mBEEF run on C22H24S2 (#2), at a pressure of 2 GPa (remark: doubtful: the result may owe much to the strain of another method's geometry) finished: hole eff. mass (directional harmonic avg.) = 2.473 m_e
r2SCAN+rVV10 run on C2F6Zn (#14), at a pressure of 2 GPa (remark: doubtful) finished: m_e* = 2.08 m_e